Simulation summary

| Compound | Space group | Theory | Result |
|---|---|---|---|
| Cs3Na3Be3(BO3)4 | R3m | GGA-PBEsol | ρ_calc 3.48 g cm⁻³ |
| monoclinic CaMg(TeO3)2 | P21/c, No. 14 | r²SCAN | ρ_calc 5.09 g cm⁻³; decomposition energy (negative if stable) 54 meV per atom; cohesive energy per atom 4.51 eV per atom |